Computed values

crystal, system, method, remark, "dTS(Al-N), breaking bond [Å]", "imaginary frequency of the transition state (magnitude, rigid slab) [cm-1]", net Bader charge of the adsorbate at the transition state [e], ΔZPE‡ (forward) [eV]
the reaction Al(N(CH3)2)3* → Al(N(CH3)2)2* + N(CH3)2* on Al-terminated RuAl(100) precovered with 1.9 acac per nm², "1.61 nm² cell, acac: acetylacetonate", rev-vdW-DF2, "the barrier may be far too high, as the path may not begin at the reactant's lowest pose; the layer rearranges into a higher form than its reference, and a lower one may exist", 3.22, 123, -0.54, -0.11